Simulation summary

1 ML Ge/Si(001)-2×1, otherwise H-covered, band of the wag of SiH2 bonded to two Ge (one mode per cell) at the reacting site before the step SiH2* → Si* + H2(g) (bridging the two atoms of one dimer (Ge and Ge)), lateral cell size 2.4 nm²
functional: r2SCAN+rVV10
harmonic wavenumber: 605 cm-1
harmonic wavenumber with D in place of H: 449 cm-1

Ir(CH3NC(CH3)NCH2)(CO)2 adsorbed on Ir(111) precovered with 23.6 B per nm², simulation cell of 1.61 nm² in the surface plane
functional: r2SCAN+rVV10//rev-vdW-DF2
remark: the same calculation in rev-vdW-DF2 missed its lab check on clean surfaces; the surface itself rearranges; the search may have missed a lower arrangement of the layer
formation energy (against Ir(s), CH4(g), NH3(g), H2O(g) and H2(g)): 5.24 eV
change in adsorption energy from the clean surface (positive if weaker): -1.27 eV

cleavage of the Si–C bond in SiF<sub>3</sub>-CH<sub>3</sub>, a molecular model of low-k organosilicate glass, by the OH⁻ ion in water, 1 explicit waters beyond the reactants, c(etchant) = 1 mol/L, associative
functional: ωB97M-V/SMD//B3LYP-D4
remark: this method missed its lab check; with so few waters the separated reactants lie too high, so the etchant seems too reactive
electronic energy of the reactant complex relative to the separated reactants: -11.6 kJ/mol

amorphous indium gallium zinc oxide with an atomic ratio of In:Ga:Zn = 2:1:3, Zn atom (bonded to 4 O; to 5 O without the defect; 2.18 Å from the defect) at an O vacancy with two H 3.6 and 3.9 Å away (charge +2; as one H on metal and a hydroxyl; the missing O was bonded to 1 In and 3 Zn; the metals nearest to the vacant site are Zn at 1.7 Å, Zn at 2.2 Å, Zn at 2.2 Å, In at 2.5 Å and Zn at 3.0 Å)
functional: r²SCAN
remark: not checked against measurements; a learned potential made the glass; without the cell's charged background, about 0.2 eV higher per unit of positive charge; with the core hole its sign may differ
initial-state Zn 1s binding-energy shift (relative to its element's mean in the defect-free film): 0.63 eV
initial-state Zn 1s binding-energy shift (relative to the same atom without the defect): 0.55 eV

bulk CdF<sub>2</sub> crystal (space group Fm-3m), etch reaction CdF2(s) + 2 C2H6(g) → Cd(C2H5)2(g) + 2 HF(g)
functional: HSE06-D3(BJ)//r2SCAN+rVV10
remark: only r2SCAN+rVV10 has a lab check's verdict
overall reaction energy per atom removed: 4.42 eV

layered hexagonal (held flat) Al<sub>0.75</sub>Sc<sub>0.25</sub>N with P on 2.08% of the anion sites, zero external stress, random alloy modelled by one Al<sub>36</sub>Sc<sub>12</sub>PN<sub>47</sub> SQS
functional: LDA
remark: not checked against measurements
lattice constant a: 3.384 Å
lattice constant c: 4.250 Å

amorphous ZrO<sub>2</sub> film on amorphous Al<sub>2</sub>O<sub>3</sub>, Zr atom (bonded to 6 O at 1.96 to 2.24 Å; 2.5 Å from the defect's centre; 0.7 Å into the amorphous ZrO2 from the interface) at an O vacancy (charge +2; 0.9 Å into the amorphous Al2O3 from the interface) in a stack
functional: HSE06 ΔSCF
remark: atoms' shifts narrowly missed their lab check; one small model of the interface; includes a wider rearrangement of the stack; atoms move off their sites
core-level Zr 3d binding-energy shift (relative to the mean line inside the amorphous ZrO2 without the defect): 0.28 eV

the reaction CH3CH* + O* → CH3C* + OH* on Pt(111)
functional: harmonic transition-state theory on optB88-vdW//rev-vdW-DF2
remark: the same calculation in rev-vdW-DF2 missed its lab check on barriers; the path may rise further; only an estimate, as no saddle converged
log10 of the forward rate constant in s⁻¹ (200 °C, per site at unit coverages): 1.1
log10 of the forward rate constant in s⁻¹ (300 °C, per site at unit coverages): 3.1
log10 of the forward rate constant in s⁻¹ (400 °C, per site at unit coverages): 4.5
log10 of the backward rate constant in s⁻¹ (300 °C, per site at unit coverages): -3.7

dissociation of adsorbed HCOOH into adsorbed HCOO and H on Ru(0001) with 1.3 preadsorbed Cp ligands per nm², simulation cell of 1.59 nm² in the surface plane
functional: harmonic transition-state theory on rev-vdW-DF2
remark: this method missed its lab check on clean surfaces' barriers; any barrier to entering the layer is left out
log10 of the reaction probability per collision from the gas (300 °C, if the layer doesn't block it): 0.0

CdTe, hydrogen–sodium defect pair (H<sub>i</sub>–Na<sub>Cd</sub>), charge 0, atom: Na with 6 Te at 2.98 to 3.62 Å and 3 Cd at 3.28 Å, part of the defect
functional: r2SCAN ΔSCF
remark: such values missed their lab check, which had only other elements
core-level Na 1s binding-energy shift (relative to Na on Cd's site at charge -1): 1.12 eV
initial-state part of the Na 1s shift (relative to Na on Cd's site at charge -1): 1.05 eV
final-state (screening) part of the Na 1s shift (relative to Na on Cd's site at charge -1): 0.07 eV

hydroxylated wurtzite ZnO(0001) with a bridging OH density of 5.6 × 10¹⁴ cm⁻², C atom (in C2H5Zn; bonded to 2 H, C and Zn) of reacted ZnEt2 (split into C2H5Zn (on O) and C2H5 (on Zn)), surface coverage 0.92 nm⁻²
functional: r2SCAN ΔSCF on r2SCAN+rVV10 geometries
remark: not checked against measurements; the slab has an unscreened polarization field; other products may be lower
core-level C 1s binding-energy shift (relative to C bonded to 2 H, C and Zn in gaseous ZnEt2): -2.55 eV
initial-state part of the C 1s shift (relative to C bonded to 2 H, C and Zn in gaseous ZnEt2): -1.54 eV
final-state (screening) part of the C 1s shift (relative to C bonded to 2 H, C and Zn in gaseous ZnEt2): -1.01 eV

HfO<sub>2</sub>(-111) in its monoclinic phase, terminated by 2.3 terminal and 2.3 bridging OH per square nanometre, with HF then added at 0.8 per square nanometre, recoil ejection of F from the surface, individual trajectory of fluorine recoiling perpendicularly outward from 0.16 Å below the slab's highest atom, initial kinetic energy 8.036 eV, 1 F–Hf bond to the surface, 0 K, 1.31 nm² cell
functional: r2SCAN molecular dynamics
kinetic energy of the F along the normal (at 6.12 fs): 6.89 eV
kinetic energy of the F along the normal (at 12.89 fs): 5.51 eV
kinetic energy of the F along the normal (at 19.12 fs): 4.63 eV
kinetic energy of the F along the normal (at 27.3 fs): 3.87 eV
kinetic energy of the F along the normal (at 36.16 fs): 3.34 eV
kinetic energy of the F along the normal (at 43.66 fs): 3.03 eV

alpha-quartz SiO<sub>2</sub>, tin–sulfur defect pair (Sn<sub>Si</sub>–S<sub>O</sub>), charge -1, spin 1/2, about C1 symmetry, nucleus: O with 1 Si at 1.58 Å and 1 Sn at 1.98 Å, 1.98 Å from the atom with the most spin
functional: HSE06
principal ¹⁷O hyperfine value (smallest in size): -31.1 MHz
principal ¹⁷O hyperfine value (middle in size): -31.5 MHz
principal ¹⁷O hyperfine value (largest in size): -48.2 MHz
core-polarization part of the isotropic ¹⁷O hyperfine coupling: 3.69 MHz

θ-TaN(0001), with a full layer of NH in the places of the next N, surface N atom (bonded to 3 Ta, and to Ta of the adsorbate; 0.2 Å above the adsorbate-free surface's top heavy atom) beside the adsorbed product of the step N-TaCl4* + NH2 → N-TaCl3(NH2)* + Cl (earlier: TaCl5 binds at N-H and loses Cl as HCl), surface coverage 1.12 nm⁻²
functional: r2SCAN on r2SCAN+rVV10 geometries
remark: an idealized termination; the product may have lower forms
Bader charge of N (ground state): -1.50 e
Bader charge of N (with the core hole, counting its charge): -1.28 e

C on S's site in free-standing monolayer MoS2 (2H) under 4% biaxial tension
functional: HSE06
remark: such sites, shapes and spins missed their lab check
net spin moment (charge 0): 0.0 μB
distance from the C atom to its nearest neighbour, S (charge 0): 2.06 Å
Bader charge of the C atom (charge 0): -0.87 e
net spin moment (charge -1): 1 μB
distance from the C atom to its nearest neighbour, Mo (charge -1): 2.05 Å
Bader charge of the C atom (charge -1): -0.94 e

In-Zn-O in the amorphous phase (In:Zn at. ratio 1:5), O atom (neighbours Zn at 2.11 Å (which has 5 O), In at 2.15 Å (5 O), In at 2.19 Å (6 O), In at 2.25 Å (6 O)), defect-free quenched model 1 in its rearranged, lower-energy state, convolved with a 1 eV broadening function, energy axis calibrated on the observed ZnO peak
functional: r2SCAN with a full core hole
remark: such values missed their lab check; a learned potential made the glass
onset of the O K-edge absorption (where the cross-section reaches 0.25 Mb): 531.44 eV
centroid of the O K-edge absorption (over 528 to 548 eV): 538.14 eV
peak energy of the O K-edge absorption (1st of 3 peaks): 533.4 eV
peak energy of the O K-edge absorption (2nd of 3 peaks): 537.7 eV
peak energy of the O K-edge absorption (3rd of 3 peaks): 541.3 eV